DFT results

With the study of doping limits (r2SCAN, against HSE06's band edges), we obtain for Ca2 I1 N1 [P6_3/mmc] a n-type doping limit below the conduction-band bottom of -0.18 eV and a p-type doping limit above the valence-band top of 1.43 eV.